r2SCAN+rVV10 run on bare alpha-Al2O3 (0001), surface O atom (bonded to 3 Al, and to Ta of the adsorbate; level with the adsorbate-free surface's top heavy atom; one of 3 alike) beside intact adsorbed TaF5, 0.73 nm⁻² coverage finished: length of the shortest oxygen–aluminum bond = 1.81 Å, O-Al bond length (max) = 2.05 Å, interatomic distance of the O-Ta bond (substrate to adsorbate) = 2.22 Å
RPBE ΔSCF on r2SCAN+rVV10 geometries run on uncovered (110) face of tantalum, N atom (bonded to H and 2 Si, and to Ta of the surface) of intact adsorbed SiMe3(NHSiMe3), 0.81 nm⁻² coverage (remark: not checked against measurements) finished: core-level N 1s binding-energy shift (relative to N bonded to H and 2 Si in gaseous SiMe3(NHSiMe3), after adding the adsorbate-free surface's work function) = 0.49 eV